crystal  symmetry  method  valence-band separation Ev1 − Ev2 [eV]
C8H20N2O9  No. 15  r2SCAN+rVV10  0.00
ordered Sr0.625Ca0.375Te  No. 166  r2SCAN+rVV10  0.00
hexagonal α-aluminum sulfide  -  DFT (r2SCAN)  0.06
B2Li4N4Ra  No. 15  DFT (r2SCAN)  0.32
ordered FrI0.2Br0.8  No. 71  r2SCAN+rVV10  0.09
TlPt3O4 (thallium platinum oxide)  No. 225  DFT (r2SCAN)  0.00
GeK2O4Zn  No. 29  DFT (r2SCAN)  0.00
LaTaO4 (lanthanum tantalate)  No. 15  DFT (r2SCAN)  0.17